r²SCAN run on CuCsF₃ (I4/mcm) finished: VB1–VB2 splitting in the spin channel of the VBM = 0.11 eV